DFT results

1. Hf4ZnAlN2 (P-6m2), neutral Al monovacancy (V_Al), 32-atom simulation cell, with respect to the elemental phases: DFT (r2SCAN) defect formation energy 3.4 eV
2. SrZn3Ga2 (P6/mmm), neutral O at an interstitial site (O_i), 36-atom simulation cell, with respect to the elemental phases: DFT-LDA (remark: doubtful: it includes the strain energy of another functional's geometry) defect formation energy -3.8 eV
3. Ta7Nb (I4/mmm), substitutional Zr impurity at the Ta site (Zr_Ta) (site 1 of 3), Zr doping level: 14.3%: DFT (r2SCAN) density of states within about 0.4 eV of the Fermi level 1.351 states/eV per atom
4. SiO2 (I-42d), substitutional Cd impurity at the Si site (Cd_Si), 1 out of 16: PBEsol+D3(BJ) net spin moment of the cell 2 μB, largest spin moment on one atom 0.338 μB
5. CoCu2 (P-6m2), (11-20) slab, 7.4 Å thick film: DFT (PBEsol) work function 4.5 eV
6. Mo2S3Te (P-3m1), neutral Te monovacancy (V_Te), 36-atom simulation cell: r2SCAN+D3(BJ) mean outward shift of the defect site's first shell of neighbours -0.058 Å, largest shift of a host atom 0.063 Å
7. MgSnO2 (Aem2): RS-DDH calculated widest gap near the Fermi level 2.311 eV, calculated gap between filled and empty levels 2.311 eV
8. TiMnSb (Pnma), (010) slab, 3.8 Å thick film: PBEsol+DMFT calculated band gap 0.0 eV
9. InSbTe2 (P2_1/m): DFT-LDA (remark: doubtful: it includes the strain energy of another functional's geometry) energy of formation -0.1 eV/atom
10. MgNiSi (Pnma), (010) slab, 9.9 Å thick film: DFT (r2SCAN) surface energy 1.5 J/m2
11. CoPtNi4 (Cmmm): DFT (r2SCAN) density of states within about 0.4 eV of the Fermi level 1.005 states/eV per atom, spin polarisation near the Fermi level -71.58 %, shear modulus (Hill average) 102.0 GPa, Young's modulus (Hill average) 264.8 GPa, largest spin moment on one atom 2.059 μB, Poisson's ratio (Hill average) 0.298
12. Si11C (P-4m2), substitutional Ge impurity at the Si site (Ge_Si) (site 4 of 6), 1 out of 44: hybrid DFT (HSE06) substitution energy 0.1 eV
13. AgTlS2 (C2/m): r2SCAN-L calculated band gap 0.0 eV; vs observed: AgTlS2 (phase not stated): band gap = 1.1 eV
14. NiAl12 (Im-3): EAM (force field) bulk modulus 87 GPa
15. anti-NiAs-type RhB, (10-10) slab, 11.6 Å thick film: DFT-LDA density of states within about 0.2 eV of the Fermi level 0.207 states/eV per atom
16. Sb4As2Se2S (C2/m): DFT (PBEsol) volume 26 Å³/atom